DFT results

Rb–Ir pair (neutral atoms, isolated), lowest electronic state found, spin-unrestricted
functional: scalar-relativistic r2SCAN
⟨S²⟩ at 0.8 Å: 0.00
⟨S²⟩ at 0.9 Å: 0.00
⟨S²⟩ at 1 Å: 0.00
⟨S²⟩ at 1.1 Å: 0.00
⟨S²⟩ at 1.2 Å: 0.00
⟨S²⟩ at 1.3 Å: 0.00

Nb–Ag pair (neutral atoms, isolated), lowest electronic state found, spin-unrestricted
functional: scalar-relativistic r2SCAN
⟨S²⟩ at 2.2 Å: 6.03
⟨S²⟩ at 2.4 Å: 6.05

Fe–Rb pair (neutral atoms, isolated), lowest electronic state found, spin-unrestricted
functional: scalar-relativistic r2SCAN
⟨S²⟩ at 0.25 Å: 0.76
⟨S²⟩ at 0.3 Å: 0.76
⟨S²⟩ at 0.35 Å: 0.75
⟨S²⟩ at 0.4 Å: 8.75
⟨S²⟩ at 0.45 Å: 8.75
⟨S²⟩ at 0.5 Å: 0.76

an isolated pair of neutral Zr and Pb atoms, lowest electronic state found, spin-unrestricted
functional: scalar-relativistic r2SCAN
⟨S²⟩ at 2.4 Å: 6.09
⟨S²⟩ at 2.6 Å: 6.07

N–Ga pair (neutral atoms, isolated), lowest electronic state found, spin-unrestricted
functional: scalar-relativistic r2SCAN
⟨S²⟩ at 0.4 Å: 0.00
⟨S²⟩ at 0.45 Å: 0.00
⟨S²⟩ at 0.5 Å: 0.00
⟨S²⟩ at 0.6 Å: 0.00
⟨S²⟩ at 0.7 Å: 0.00
⟨S²⟩ at 0.8 Å: 0.00

an isolated pair of neutral Li and Ir atoms, lowest electronic state found, spin-unrestricted
functional: scalar-relativistic r2SCAN
⟨S²⟩ at 0.4 Å: 0.00
⟨S²⟩ at 0.45 Å: 0.00
⟨S²⟩ at 0.5 Å: 0.00
⟨S²⟩ at 0.6 Å: 0.00
⟨S²⟩ at 0.7 Å: 0.00
⟨S²⟩ at 0.8 Å: 0.00

F–V pair (neutral atoms, isolated), lowest electronic state found, spin-unrestricted
functional: scalar-relativistic r2SCAN
⟨S²⟩ at 1.5 Å: 6.01

Ag–W pair (neutral atoms, isolated), lowest electronic state found, spin-unrestricted
functional: scalar-relativistic r2SCAN
⟨S²⟩ at 0.9 Å: 3.78
⟨S²⟩ at 1 Å: 3.78
⟨S²⟩ at 1.1 Å: 3.77
⟨S²⟩ at 1.2 Å: 3.76
⟨S²⟩ at 1.3 Å: 3.76
⟨S²⟩ at 1.4 Å: 8.77

Mg–Y pair (neutral atoms, isolated), lowest electronic state found, spin-unrestricted
functional: scalar-relativistic r2SCAN
⟨S²⟩ at 1.1 Å: 3.89
⟨S²⟩ at 1.2 Å: 3.85
⟨S²⟩ at 1.3 Å: 3.87
⟨S²⟩ at 1.4 Å: 3.89
⟨S²⟩ at 1.5 Å: 3.91
⟨S²⟩ at 1.6 Å: 3.93

Ni–Ta pair (neutral atoms, isolated), lowest electronic state found, spin-unrestricted
functional: scalar-relativistic r2SCAN
⟨S²⟩ at 0.8 Å: 3.78
⟨S²⟩ at 0.9 Å: 3.79
⟨S²⟩ at 1 Å: 3.82
⟨S²⟩ at 1.1 Å: 3.87
⟨S²⟩ at 1.2 Å: 3.89
⟨S²⟩ at 1.3 Å: 3.77

an isolated pair of neutral Ni and Rb atoms, lowest electronic state found, spin-unrestricted
functional: scalar-relativistic r2SCAN
⟨S²⟩ at 1.2 Å: 0.75
⟨S²⟩ at 1.3 Å: 0.75
⟨S²⟩ at 1.4 Å: 0.75
⟨S²⟩ at 1.5 Å: 0.75
⟨S²⟩ at 1.6 Å: 0.76
⟨S²⟩ at 1.8 Å: 0.76

an isolated pair of neutral Se and La atoms, lowest electronic state found, spin-unrestricted
functional: scalar-relativistic r2SCAN
⟨S²⟩ at 2.2 Å: 0.75

Tc–Au pair (neutral atoms, isolated), lowest electronic state found, spin-unrestricted
functional: scalar-relativistic r2SCAN
⟨S²⟩ at 1.5 Å: 6.01
⟨S²⟩ at 1.6 Å: 6.01
⟨S²⟩ at 1.8 Å: 6.01
⟨S²⟩ at 2 Å: 12.03
⟨S²⟩ at 2.2 Å: 12.03

an isolated pair of neutral Ti and Re atoms, lowest electronic state found, spin-unrestricted
functional: scalar-relativistic r2SCAN
⟨S²⟩ at 1.3 Å: 0.75
⟨S²⟩ at 1.4 Å: 0.76
⟨S²⟩ at 1.5 Å: 0.76
⟨S²⟩ at 1.6 Å: 0.76
⟨S²⟩ at 1.8 Å: 0.82
⟨S²⟩ at 2 Å: 1.69

Si–W pair (neutral atoms, isolated), lowest electronic state found, spin-unrestricted
functional: scalar-relativistic r2SCAN
⟨S²⟩ at 0.6 Å: 0.00
⟨S²⟩ at 0.7 Å: 0.00
⟨S²⟩ at 0.8 Å: 0.00
⟨S²⟩ at 0.9 Å: 0.00
⟨S²⟩ at 1 Å: 2.01
⟨S²⟩ at 1.1 Å: 2.01

an isolated pair of neutral Mg and Tl atoms, lowest electronic state found, spin-unrestricted
functional: scalar-relativistic r2SCAN
⟨S²⟩ at 0.25 Å: 0.77
⟨S²⟩ at 0.3 Å: 0.75
⟨S²⟩ at 0.35 Å: 0.76
⟨S²⟩ at 0.4 Å: 0.76
⟨S²⟩ at 0.45 Å: 0.76
⟨S²⟩ at 0.5 Å: 0.76

Na–As pair (neutral atoms, isolated), lowest electronic state found, spin-unrestricted
functional: scalar-relativistic r2SCAN
⟨S²⟩ at 0.5 Å: 0.00
⟨S²⟩ at 0.6 Å: 0.70
⟨S²⟩ at 0.7 Å: 0.00
⟨S²⟩ at 0.8 Å: 0.00
⟨S²⟩ at 0.9 Å: 0.00
⟨S²⟩ at 1 Å: 0.00

B–Rh pair (neutral atoms, isolated), lowest electronic state found, spin-unrestricted
functional: scalar-relativistic r2SCAN
⟨S²⟩ at 0.9 Å: 0.00
⟨S²⟩ at 1 Å: 0.00
⟨S²⟩ at 1.1 Å: 0.00
⟨S²⟩ at 1.2 Å: 0.00
⟨S²⟩ at 1.3 Å: 0.00
⟨S²⟩ at 1.4 Å: 0.00

He–Te pair (neutral atoms, isolated), lowest electronic state found, spin-unrestricted
functional: scalar-relativistic r2SCAN
⟨S²⟩ at 1.4 Å: 0.00
⟨S²⟩ at 1.5 Å: 0.00
⟨S²⟩ at 1.6 Å: 0.00
⟨S²⟩ at 1.8 Å: 0.00
⟨S²⟩ at 2 Å: 2.01
⟨S²⟩ at 2.2 Å: 2.01

C–Al pair (neutral atoms, isolated), lowest electronic state found, spin-unrestricted
functional: scalar-relativistic r2SCAN
⟨S²⟩ at 0.3 Å: 0.76
⟨S²⟩ at 0.35 Å: 0.83
⟨S²⟩ at 0.4 Å: 0.81
⟨S²⟩ at 0.45 Å: 0.78
⟨S²⟩ at 0.5 Å: 0.76
⟨S²⟩ at 0.6 Å: 0.75

an isolated pair of neutral Sc and Y atoms, lowest electronic state found, spin-unrestricted
functional: scalar-relativistic r2SCAN
⟨S²⟩ at 1.2 Å: 6.01
⟨S²⟩ at 1.3 Å: 6.01
⟨S²⟩ at 1.4 Å: 6.01
⟨S²⟩ at 1.5 Å: 6.01
⟨S²⟩ at 1.6 Å: 6.02
⟨S²⟩ at 1.8 Å: 0.00

Zr–Hg pair (neutral atoms, isolated), lowest electronic state found, spin-unrestricted
functional: scalar-relativistic r2SCAN
⟨S²⟩ at 1.4 Å: 6.01
⟨S²⟩ at 1.5 Å: 6.01
⟨S²⟩ at 1.6 Å: 6.01
⟨S²⟩ at 1.8 Å: 6.01
⟨S²⟩ at 2 Å: 6.01
⟨S²⟩ at 2.2 Å: 6.01

As–Tc pair (neutral atoms, isolated), lowest electronic state found, spin-unrestricted
functional: scalar-relativistic r2SCAN
⟨S²⟩ at 2.2 Å: 6.35

Y–Pt pair (neutral atoms, isolated), lowest electronic state found, spin-unrestricted
functional: scalar-relativistic r2SCAN
⟨S²⟩ at 0.8 Å: 3.75
⟨S²⟩ at 0.9 Å: 0.77
⟨S²⟩ at 1 Å: 0.77
⟨S²⟩ at 1.1 Å: 0.76
⟨S²⟩ at 1.2 Å: 0.76
⟨S²⟩ at 1.3 Å: 0.76

Sc–Tc pair (neutral atoms, isolated), lowest electronic state found, spin-unrestricted
functional: scalar-relativistic r2SCAN
⟨S²⟩ at 0.6 Å: 0.00
⟨S²⟩ at 0.7 Å: 0.00
⟨S²⟩ at 0.8 Å: 0.00
⟨S²⟩ at 0.9 Å: 0.00
⟨S²⟩ at 1 Å: 0.00
⟨S²⟩ at 1.1 Å: 0.00

Li–Kr pair (neutral atoms, isolated), lowest electronic state found, spin-unrestricted
functional: scalar-relativistic r2SCAN
⟨S²⟩ at 1.4 Å: 0.75
⟨S²⟩ at 1.5 Å: 0.75
⟨S²⟩ at 1.6 Å: 0.75
⟨S²⟩ at 1.8 Å: 0.75
⟨S²⟩ at 2 Å: 0.75
⟨S²⟩ at 2.2 Å: 0.75

As–Hf pair (neutral atoms, isolated), lowest electronic state found, spin-unrestricted
functional: scalar-relativistic r2SCAN
⟨S²⟩ at 0.35 Å: 0.76
⟨S²⟩ at 0.4 Å: 0.76
⟨S²⟩ at 0.45 Å: 0.75
⟨S²⟩ at 0.5 Å: 0.75
⟨S²⟩ at 0.6 Å: 0.75
⟨S²⟩ at 0.7 Å: 0.75

Si–Au pair (neutral atoms, isolated), lowest electronic state found, spin-unrestricted
functional: scalar-relativistic r2SCAN
⟨S²⟩ at 0.6 Å: 0.76
⟨S²⟩ at 0.7 Å: 0.76
⟨S²⟩ at 0.8 Å: 0.76
⟨S²⟩ at 0.9 Å: 3.76
⟨S²⟩ at 1 Å: 3.76
⟨S²⟩ at 1.1 Å: 3.76

an isolated pair of neutral Ne and Kr atoms, lowest electronic state found, spin-unrestricted
functional: scalar-relativistic r2SCAN
⟨S²⟩ at 0.45 Å: 0.00
⟨S²⟩ at 0.5 Å: 0.00
⟨S²⟩ at 0.6 Å: 0.00
⟨S²⟩ at 0.7 Å: 0.00
⟨S²⟩ at 0.8 Å: 0.00
⟨S²⟩ at 0.9 Å: 0.00

Cr–Zn pair (neutral atoms, isolated), lowest electronic state found, spin-unrestricted
functional: scalar-relativistic r2SCAN
⟨S²⟩ at 0.25 Å: 2.01
⟨S²⟩ at 0.3 Å: 2.01
⟨S²⟩ at 0.35 Å: 2.01
⟨S²⟩ at 0.4 Å: 2.01
⟨S²⟩ at 0.45 Å: 2.01
⟨S²⟩ at 0.5 Å: 2.21

Ne–Ag pair (neutral atoms, isolated), lowest electronic state found, spin-unrestricted
functional: scalar-relativistic r2SCAN
⟨S²⟩ at 0.2 Å: 3.75
⟨S²⟩ at 0.25 Å: 3.75
⟨S²⟩ at 0.3 Å: 3.75
⟨S²⟩ at 0.35 Å: 3.75
⟨S²⟩ at 0.4 Å: 0.76
⟨S²⟩ at 0.45 Å: 0.76

an isolated pair of neutral Li and Zr atoms, lowest electronic state found, spin-unrestricted
functional: scalar-relativistic r2SCAN
⟨S²⟩ at 0.1 Å: 8.75
⟨S²⟩ at 0.125 Å: 8.75
⟨S²⟩ at 0.15 Å: 8.75
⟨S²⟩ at 0.2 Å: 8.75
⟨S²⟩ at 0.25 Å: 8.75
⟨S²⟩ at 0.3 Å: 8.75